Calculated properties

According to DFT-r2SCAN, the (0 0 1) ScGe$_{3}$ surface (Cmcm) (7.6 Å thick film) has an average nearest-neighbour interatomic distance of 2.573 Å, a film thickness (nucleus to nucleus) of 5.933 Å and a closest atom–atom distance of 2.469 Å. According to BEEF-vdW, copper(II) chromate (Cmcm) has a magnetic moment of 0.17 Bohr magnetons per atom. At the EAM (force field) level, TiCoAl (I4mm) (remark: doubtful: it relaxed to a cell whose proportions differ from the given one's by over 8%) shows a bulk elastic modulus of 105 GPa. According to DFT-PBEsol, the (11-20) surface of Zr2GaC (R-3m) (8.2 Å film) has an average DOS within approximately ±0.2 eV of the Fermi level of 0.683 states/eV per atom. According to HSE12s, the (1 1 0) BaIn$_{3}$Bi$_{2}$ surface (C2/m) (10.6 Å thick film) has an E$_{vac}$ − E$_{F}$ of 3.51 eV. According to SCAN+rVV10, the (1 0 0) Ca$_{2}$PtO$_{4}$ surface (Pbam) (5.7 Å thick film) has an E$_{vac}$ − E$_{CBM}$ of 3.70 eV. At the DFT-PBEsol level, Y$_{\mathrm{Sn}}$ in calcium orthostannate (Pbam) (1 of 4 replaced) shows a substitutional energy of -2.09 eV. According to DFT-r2SCAN, Rh$_{2}$CoSe$_{6}$ (C2/m) has a ΔH$_{f}$ of -0.43 eV per atom. According to DFT-PBEsol, the (0 1 0) Hf$_{2}$NbWC$_{4}$ surface (C2/m) (4.7 Å thick film) has an E$_{vac}$ − E$_{F}$ of 3.94 eV. According to DFT-HSE06, the (1 0 0) SrAg$_{2}$SbAs surface (P4/nmm) (4.6 Å thick film) (remark: doubtful: it includes the strain energy of another functional's geometry) has a surface energy of 0.56 J m⁻². At the DFT-r2SCAN level, the (1 1 0) Ag$_{4}$Cu surface (P4/nmm) (8.1 Å thick film) shows an E$_{vac}$ − E$_{F}$ of 4.24 eV. At the DFT-r2SCAN level, neutral V$_{\mathrm{Au}}$ (next to 8 Au, 4 Hf and 2 Zr) in HfZrAu$_{2}$ (P4mm) (32 atoms/cell) shows a mean radial shift ⟨Δr⟩ of the defect's first neighbours (negative if inward) of -0.030 Å and a maximum change in position of a host atom of 0.048 Å.